Computed values

| Crystal | Case | Method | Remark | out-of-plane IR intensity per cell [km/mol] |
|---|---|---|---|---|
| hydroxylated (101) face of α-cristobalite SiO2 with 4.9 OH nm⁻² present as single silanols | band of the Ru-O stretch of OH bonded to Ru (mixed with the skeletal bend at C bonded to O and Ru; skeletal bend at Ru bonded to two C and three O; one mode per cell) at the reacting site after the step O-Ru(C5H5)(CO)2* + H2O → O-Ru(OH)(CO)2* + CpH (earlier: RuCpEt(CO)2 binds at O-H and loses Et as C2H6), 1.6 nm² cell | r²SCAN+rVV10 | not checked against measurements; the product may have lower forms; less sure, as it couples to atoms that were held | 8.4 |